First-principles data

Formula & Symmetry & System & Method & Theoretical Eg^dir [eV] \\
\hline
tetragonal SnGe3Se8 & P-4, tetragonal & - & vdW-DF & 1.490 \\
RbSrCO3F & P-6m2 & - & HSE & 6.074 \\
tetragonal Rb2TeCl2Br4 & I4/m, tetragonal & - & HSE & 3.113 \\
monoclinic ZnTeO4 & P2/c, monoclinic & at 8 gigapascals & PBEsol+D3 & 1.505 \\
monoclinic Te2SeSO8 & Cm, monoclinic & biaxial ε∥ = +3%, (010) plane & DD-r2SCANH & 5.434 \\
orthorhombic Li2SiO3 & Cmc2_1, orthorhombic & - & mBJ & 7.925 \\
tetragonal MgZn4Se5 & I-4, tetragonal & - & HSE & 2.657 \\
tetragonal NaGaO2 & I-42d, tetragonal & - & AK13 & 4.913 \\